Simulation summary

We ran PBE0-D3(BJ) on r²SCAN+rVV10 geometries on one Kr atom in non-crystalline HfO₂ (remark: not checked against measurements; a learned potential made the glass) and found that its dissolution energy at the most favourable site (referenced to the free gas, negative for binding, 5-cell median) is 2.13 eV.
When wurtzite AlN with Sc on 33.3% of the cation sites ((0001) film at -3% biaxial strain, one quasi-random Al32Sc16N48 cell, single domain) is calculated with LDA (remark: not checked against measurements), the piezoelectric modulus d33,f of a laterally clamped film along the surface normal is 6.07 pm/V.
We ran transition-state theory on HSE06-D3(BJ)//r²SCAN+rVV10 on methanesulfonic acid adsorbed on a-SiO₂ with an OH site density of 4.1 sites/nm² (1.45 nm² of surface per supercell) (remark: not checked against measurements; one patch of a glass that a learned potential made; the slab has a lower form) and found that its Arrhenius activation energy of molecular desorption at 250 °C is 1.24 eV, its log10(k_des/s⁻¹) for molecular desorption at 150 °C is 3.4, its log10(k_des/s⁻¹) for molecular desorption at 250 °C is 6.2, its log10(k_des/s⁻¹) for molecular desorption at 350 °C is 8.1 and its log10(k_des/s⁻¹) for molecular desorption at 450 °C is 9.5.
When tetragonal Hf₀.₅Zr₀.₅O₂ (P42/nmc) whose cation sites are 12.5% La and 6.25% Ce and whose O sites are 3.12% vacant for charge compensation (fully relaxed, single Hf₁₃Zr₁₃La₄Ce₂O₆₂ SQS) is calculated with r²SCAN+rVV10 (remark: the tetragonal cell is distorted, and is tetragonal only on average), the volume per cation is 34.98 Å³.